r2SCAN shifted to the HSE06 gap+SOC predicts that CsAuPo in #51 has a static refractive index n(0) of 2.78, an ion-clamped dielectric constant of 7.73, a n(589 nm) of 3.60, a double refraction at long wavelengths of 0.950, a birefringence Δn at 589 nm of 2.130 and a direct absorption edge (α = 1 μm⁻¹) of 1.34 eV. r2SCAN shifted to the HSE06 gap gives Fr₂AgF₆ in #139 a static refractive index n(0) of 1.69, an ion-clamped dielectric constant of 2.86, a n(589 nm) of 1.66, a double refraction at long wavelengths of 0.008, a birefringence Δn at 589 nm of 0.153 and a direct absorption edge (α = 1 μm⁻¹) of 2.02 eV.